Simulation summary

Calculations on Ta₄CrRu₃ (space group P4/mmm, tetragonal) with r²SCAN yield a mean Bader charge on tantalum atoms of 0.98 e, a mean Bader charge on chromium atoms of -0.22 e and a mean Bader charge on ruthenium atoms of -1.23 e.
With r²SCAN, we obtain for Sc₄Ga₂O (space group I4/mmm, tetragonal) a plasma energy ħω_p of 1.58 eV, a Fermi velocity v_F (rms) of 3.00 ×10⁵ m/s, a ρλ of 65.8 ×10⁻¹⁶ Ω m², a minimum plasma energy ħω_p of 1.47 eV, a maximum plasma frequency of 1.77 eV and a product of bulk resistivity and mean free path (ρ_0λ) along the optimal axis of 58.6 ×10⁻¹⁶ Ω m².
With r²SCAN, we obtain for YNp₂O₆ (space group P-3m1, trigonal) a heat of formation of -3.6 eV per atom.
Calculations on α-TeO₂ (space group P4₁2₁2, tetragonal) with r²SCAN yield a bulk modulus of 40 GPa. When it is measured, the bulk modulus is 44.4 GPa (tetragonal).
Calculations on alpha-Zn₂P₂O₇ (space group C2/c, monoclinic) with r²SCAN yield an incompressibility K of 101 GPa.
Calculations on Gd₂CuZnAs₂O₂ (space group P-4m2, tetragonal) with r²SCAN yield a mean Bader charge on gadolinium atoms of 2.04 e, a mean Bader charge on copper atoms of 0.18 e, a mean Bader charge on zinc atoms of 0.52 e, a mean Bader charge on arsenic atoms of -1.03 e and a mean Bader charge on oxygen atoms of -1.36 e.
With HSE, we obtain for Pb₄Bi₂S₇ (space group R-3m, rhombohedral) a calculated band gap of 1.0 eV.
With r2SCAN+rVV10 shifted to the HSE06 gap, we obtain for Cs₂(SH)I (space group P2₁/m, monoclinic) a lowest photon energy with direct absorption coefficient α_dir ≥ 1 μm⁻¹ of 4.94 eV, a calculated absorption onset energy minus bandgap of 0.40 eV, a lowest photon energy with direct absorption coefficient α_dir ≥ 10 μm⁻¹ of 5.55 eV, an α_dir(589 nm) of 0.00 per μm and a maximum theoretical PV efficiency for a 0.5-micrometer-thick absorber (direct absorption only) of 0.0 %.